CsCuCl3 (P63/mmc): calculated and measured properties

### Lattice constant c
| source | value | notes |
|---|---|---|
| GGA-PBEsol | 5.869 Å | calculated |
| expt. | 6.15 Å | α, hexagonal perovskite, 466 K |
| expt. | 6.149 Å | α, single crystal, 470 K, X-ray diffraction |
| expt. | 6.141 Å | α, single crystal, 430 K, X-ray diffraction |

### Lattice constant a
| source | value | notes |
|---|---|---|
| GGA-PBEsol | 7.041 Å | calculated |
| expt. | 7.245 Å | α, hexagonal perovskite, 466 K |
| expt. | 7.229 Å | α, single crystal, 470 K, X-ray diffraction |